PBEsol on rescaled r²SCAN geometries gives a freestanding 1.1-nm-thick (100)-oriented thin film of molybdenum (Mo) in #229 (7 atomic layers thick, top surface covered by an ordered fluorine overlayer at 10.1 atoms nm⁻², T = 300 K, current ∥ [011]) (remark: not checked against measurements) a ballistic conductance divided by width (Gb/W) of 12.3 G₀/nm, a conductance per unit cross-section in the ballistic limit of 0.873 ×10¹⁵ S/m², an area-normalized ballistic conductance relative to bulk of 0.707 and a σ/σ_bulk (same constant τ) of 0.354. PBEsol gives W on Al's site in RhAl in Pm-3m (remark: not checked against measurements) an E_f − E_f,min for W sites, Rh-rich limit bounded by zero native defect formation energy of 0.00 eV, an E_f − E_f,min for W sites, Al-rich limit bounded by zero native defect formation energy of 2.30 eV and a defect formation energy relative to the lowest-energy W site, with chemical potentials halfway between their extremes of 0.46 eV. rev-vdW-DF2 predicts that the α-Al2O3(0001)-supported W_6 cluster (bare support) (putative global minimum, unreacted with the surface) (remark: the same calculation in r2SCAN+rVV10 missed its lab check) has an average adatom–adatom binding energy per atom of the cluster, isolated-adatom reference (positive = attractive) of 3.46 eV, a reaction energy for cluster(N) → cluster(N−1) + isolated adatom, all adsorbed of 4.32 eV, an excess energy per atom relative to the bulk metal of 2.75 eV, a binding energy per atom relative to free atoms (positive = bound) of 5.98 eV, a fragmentation energy into adsorbed clusters of 4 and 2 atoms of 4.81 eV and a fragmentation energy into adsorbed clusters of 3 and 3 atoms of 4.74 eV. transition-state theory on HSE06-D3(BJ)//r²SCAN+rVV10 gives the reaction N-H* + Hf(NEtMe)4 → N-Hf(NEtMe)3* + HNEtMe (Hf(NEtMe)4 = tetrakis(ethylmethylamido)hafnium) at a full inhibitor layer of butanal (bound by butanal → C4H8O*; 0.9 per nm²) on amorphous Si3N4 with 4.3 NH2 and 4.3 NH per nm² (1.16 nm² cell, gas at 10 Pa) (remark: not checked against measurements; its edge-sharing tetrahedra may be unusually reactive; one patch of a glass that a learned potential made; the slab has a lower form; with estimated vibrations) a log10 of the backward rate constant (s⁻¹) at 250 °C of 7.7 and a lg of the reactive collision probability at the surface at 250 °C of -2.0. spin-polarized r²SCAN+rVV10 on geometries relaxed without spin predicts that a tetragonal PbZr0.5Ti0.5O3(001) film (space group P4mm) between two short-circuited MoO2-terminated SrMoO3(001) electrodes (17 cation planes thick, ending in PbO, ordered alloy, cubic perovskite SrMoO3 strained to fit the film, abrupt single-domain model) (remark: the same calculation in r2SCAN+rVV10 missed its lab check; sensitive to spin; carriers spilled into the film in r2SCAN+rVV10, so barriers and fields reflect a pinned band edge, not the interface; includes any change in the interface's bonding) has an electron barrier with polarization pointing away from the electrode minus that with it pointing toward the electrode of 1.41 eV. HSE06 gives free-standing monolayer WSe2 (2H) under 2% biaxial compression a calculated Eg of 2.15 eV. one-shot HSE06 on r²SCAN+rVV10 orbitals and geometries gives a Pca2_1 HfO2 (011) slab in vacuum (8 cation layers) (polar axis along c, 1×2 supercell, 1 O²⁻ transferred from the negative to the positive surface per 74 Å²) (remark: this method missed its lab check; the k-mesh can miss a band edge) a bulk-based ionization potential (IP) of the positive polar face of 7.18 eV and an ionization energy from the bulk VBM at the negative polar surface of 7.41 eV. harmonic transition-state theory on RPBE//rev-vdW-DF2 predicts that the reaction Al(EtCp)(CH3)* → Al(CH3)* + (EtCp)* on Al/Ni-terminated NiAl(110) has a log10 of the forward rate constant in s⁻¹ at 200 °C of 6.8, a log10 of the forward rate constant in s⁻¹ at 300 °C of 7.7, a log10 of the forward rate constant in s⁻¹ at 400 °C of 8.4 and a log10(k_rev/s⁻¹) at 300 °C, per site at unit coverages of 9.0. harmonic transition-state theory on r²SCAN+rVV10//rev-vdW-DF2 gives H loss from cyclo[CH(SiH3)CHCHCHCH]* to the surface, giving cyclo[CH(SiH2)CHCHCHCH]* + H*, on Ni/Si-terminated NiSi(111) (remark: the same calculation in rev-vdW-DF2 missed its lab check on barriers; no saddle, as the path falls straight to the products) a log10 of the forward rate constant in s⁻¹ at 200 °C of 9.9, a log10 of the forward rate constant in s⁻¹ at 300 °C of 10.4, a log10 of the forward rate constant in s⁻¹ at 400 °C of 10.8, a log10(k_rev/s⁻¹) at 300 °C, per site at unit coverages of 1.5 and a log10 of the reactive sticking coefficient at 300 °C of 0.0. HSE06 gives the hydrogen-hydrogen pair (H_{i}–H_{i}) in monoclinic gallium sesquioxide (minimum-energy configuration at every charge state) (remark: the pair may not be bound; not checked against measurements) a trap level Et − Ev (0/+2) of 3.87 eV, a shift per unit pressure of the (+2/0) defect level measured from the valence band edge, ET − EV of 2 meV/GPa and a pressure coefficient of EC − ε(+2/0) of 45 meV/GPa. a collision-limit estimate on PBE0-D3(BJ) gives the gas-phase reaction MnCl(CO)5 → MnCl(CO)4 + CO (remark: not checked against measurements) a log10(k∞,max/s⁻¹) at 200 °C of 5.5, a log10(k∞,max/s⁻¹) at 300 °C of 7.7 and a log10(k∞,max/s⁻¹) at 400 °C of 9.3. r²SCAN gives the fluorine-hydrogen pair (F_{i}–H_{i}) in monoclinic zirconium(IV) oxide (charge +1, C1 symmetry, atom: the defect's H, with 1 O and 1 Zr as neighbours) a highest local vibrational mode (LVM) frequency with only this atom allowed to move of 3480 cm-1, a single-atom vibrational frequency along the axis of intermediate stiffness with all other atoms frozen of 848 cm-1 and a lowest vibrational wavenumber from the single-atom partial Hessian (all other atoms frozen) of 768 cm-1.